Simulation summary

Formula & Space group & Functional & Result \\
\hline
CoNi$_5$Al$_2$ & I4/mmm & r2SCAN & volumetric mass density 7.626 g/cm^3; mean NN distance 2.491 Å; unit-cell parameter a 5.044 Å; unit-cell edge length c 6.957 Å; average Co-site bond length (12 nearest neighbors) 2.501 Å \\
Y$_2$Zn$_2$Pb & P4/mbm & r2SCAN & volumetric mass density 7.385 g/cm^3; mean NN distance 2.789 Å; unit-cell parameter a 7.191 Å; unit-cell edge length c 4.486 Å; average Pb-site bond length (4 nearest neighbors) 2.862 Å \\